First-principles data

Calculations on Sb (single atom) / free-standing pristine 1L 1T-SnS2 (saddle-point geometry for through-sheet diffusion) with r²SCAN+rVV10 yield a nearest-neighbour Sb–S distance of 2.71 Å.